Simulation summary

compound  symmetry  case  method  remark  result
monoclinic Ba2SrY2Cu2PtO10  C2/m  -  r2SCAN+U  -  rigidity modulus 54 GPa; Young modulus 140 GPa
rhombohedral RbYHf2N4  R-3m  temperature: 300  Boltzmann equation in PET-MAD, on a structure that the potential relaxed and DFT didn't  -  average κ_L at 300 K (MLIP, BTE) 9.23 W/m·K; MLIP-BTE lattice thermal conductivity κ_L in the best-conducting direction at 300 K 11.45 W/m·K; smallest principal value of the MLIP-based BTE lattice thermal conductivity tensor at 300 K 4.80 W/m·K; max/min LTC anisotropy at 300 K (MLIP-BTE) 2.38; directionally averaged lattice thermal conductivity κ_L of the isotopically pure crystal at 300 K from the phonon BTE with an ML potential 9.34 W/m·K; MLIP-BTE average phonon linewidth normalized by frequency at 300 K 1.55 %
cubic Gd3W2P3N12  Ia-3d  -  DFT-r2SCAN  -  rigidity modulus 147 GPa; Young modulus 364 GPa
orthorhombic TiNiP  Pnma  -  DFT-r2SCAN  -  net spin moment 0.00 μB per atom
La3Ti2Ge2Si2N11  Pba2  -  HSE06, on the structure from r2SCAN, of the electrons alone, at long wavelengths  -  birefringence Δn calculated with HSE06 0.026; index of refraction calculated with HSE06 2.359
rhombohedral NaBiSe2  R-3m  -  DFT-r2SCAN  without LO-TO splitting  highest phonon wavenumber at q = 0 (without LO–TO splitting) 169 cm-1
trigonal NaCaMgSbTe  P3m1  -  TASK  -  computed TASK band gap indirectness (E_dir − E_g) 0.66 eV
tetragonal LaBiHf2O7  P4_3  -  DFT-r2SCAN  -  net spin moment 0.00 μB per atom
orthorhombic MgZnB24C4(011) surface  Imm2  -  DFT-r2SCAN  may be polar  surface formation energy 2.95 J/m^2
rhombohedral chromium(III) sulfate  R-3  -  r2SCAN+U  -  rigidity modulus 45 GPa; Young modulus 110 GPa
tetragonal GeSiS4  I-4  -  DFT-HSE06  -  computed smallest direct band-gap energy E_g,dir 3.79 eV; computed band gap in the presence of spin-orbit coupling 3.47 eV
monoclinic Tl2ZrTa2WO11  C2/c  -  DFT-r2SCAN  -  net spin moment 0.00 μB per atom